Simulation summary

CaAg<sub>2</sub>GeS<sub>4</sub> in I222, no. 23 was studied in r²SCAN, where its formation energy from the elements equals -0.82 eV atom⁻¹. C<sub>16</sub>H<sub>40</sub>As<sub>2</sub>N<sub>2</sub>Se<sub>6</sub> in P-1, no. 2 was studied in r2SCAN+rVV10, where its formation energy from the elements equals -0.16 eV atom⁻¹. Hg<sub>6</sub>As<sub>2</sub>IBr<sub>2</sub> in P-1, no. 2 was studied in r2SCAN+rVV10, where its formation energy from the elements equals -0.14 eV atom⁻¹. CsKP in P-3m1, no. 164 was studied in r2SCAN+rVV10, where its formation energy from the elements equals -0.38 eV atom⁻¹. Within r²SCAN, CsAgAc2F8 in P2/m is found to have a formation energy from the elements of -3.65 eV atom⁻¹. Within r²SCAN, CaEu<sub>2</sub>Ag<sub>3</sub>Pb<sub>3</sub> in P-6m2, no. 187 is found to have a formation energy from the elements of -0.49 eV atom⁻¹. MoIr<sub>2</sub>Al<sub>8</sub> in Immm, no. 71 was studied in r²SCAN, where its formation energy from the elements equals -0.64 eV atom⁻¹. Sr<sub>5</sub>Pd<sub>2</sub>Ga in I4/mcm, no. 140 was studied in r²SCAN, where its formation energy from the elements equals -0.48 eV atom⁻¹. Within r²SCAN, LaAuAl<sub>3</sub> in I4mm, no. 107 is found to have a formation energy from the elements of -0.72 eV atom⁻¹. Within r²SCAN, Sc<sub>2</sub>ZrGa in P4/mmm, no. 123 is found to have a formation energy from the elements of -0.34 eV atom⁻¹. Within r²SCAN, YCoAl<sub>2</sub> in Cmmm, no. 65 is found to have a formation energy from the elements of -0.44 eV atom⁻¹. Rb<sub>3</sub>CaV<sub>2</sub>F<sub>9</sub> in P-3m1, no. 164 was studied in r2SCAN+U, where its formation energy from the elements equals -3.30 eV atom⁻¹. Na3BaYb2BiSb2 in Amm2 was studied in r2SCAN+rVV10, where its formation energy from the elements equals -0.89 eV atom⁻¹. W<sub>5</sub>RuIr<sub>6</sub> in Immm, no. 71 was studied in r²SCAN, where its formation energy from the elements equals -0.27 eV atom⁻¹. MnNiCuAl in F-43m, no. 216 was studied in r²SCAN, where its formation energy from the elements equals -0.35 eV atom⁻¹. Y<sub>6</sub>PTe<sub>3</sub>S<sub>2</sub> in C2/m, no. 12 was studied in r2SCAN+rVV10, where its formation energy from the elements equals -1.92 eV atom⁻¹. Within r²SCAN, SrLa<sub>2</sub>YRu in P4/mmm, no. 123 is found to have a formation energy from the elements of -0.15 eV atom⁻¹. Within r²SCAN, Sr<sub>5</sub>PbO<sub>6</sub> in C2/m, no. 12 is found to have a formation energy from the elements of -2.67 eV atom⁻¹. Within r²SCAN, Pd<sub>7</sub>As in Fm-3m, no. 225 is found to have a formation energy from the elements of -0.12 eV atom⁻¹. Within r²SCAN, NaInGe2O6 in C2/c is found to have a formation energy from the elements of -1.84 eV atom⁻¹. Ta4CoRh5 in P-1 was studied in r²SCAN, where its formation energy from the elements equals -0.45 eV atom⁻¹. Within r²SCAN, Zr<sub>3</sub>NiIr<sub>2</sub>Zn<sub>2</sub>Al in Amm2, no. 38 is found to have a formation energy from the elements of -0.74 eV atom⁻¹. Sr<sub>4</sub>Al<sub>6</sub>PoO<sub>12</sub> in I-43m, no. 217 was studied in r²SCAN, where its formation energy from the elements equals -3.21 eV atom⁻¹. Within r²SCAN, Cu3Cr4Se8 in Imm2 is found to have a formation energy from the elements of -0.64 eV atom⁻¹.